{"compound": "TiN (100), bare", "system": "tricarbonyl(1,3-cyclohexadiene)ruthenium adsorbed on a full inhibitor layer of 3-hexyne (bound by hexyne → C6H9* + ½ H2; 2.8 per nm²), 1.78 nm² cell", "method": "transition-state theory on optB88-vdW//r2SCAN+rVV10", "remark": "not checked against measurements; with estimated vibrations", "log10 of the molecular desorption rate constant in s⁻¹ at 150 °C": 11.4}
{"compound": "fluorine-functionalized amorphous HfO₂ at a coverage of 6.7 F/nm²", "system": "reaction Mo(CO)6 → Mo(CO)5* + CO, 1.19 nm² cell", "method": "HSE06-D3(BJ)//r2SCAN+rVV10", "remark": "r2SCAN+rVV10 missed its lab check on barriers; one patch of a glass that a learned potential made; the slab has a lower form", "energy of the transition state with respect to the separated reactants [eV]": 0.47}